PrTa3O9 (P21/m), (10-2) surface, slab: large / r²SCAN / E_ads of NH3 (this calculation's functional): -1.08 eV
Mg3V2O8 (Cmce), (110) surface / r²SCAN / E_ads of NH3 (this calculation's functional): -1.36 eV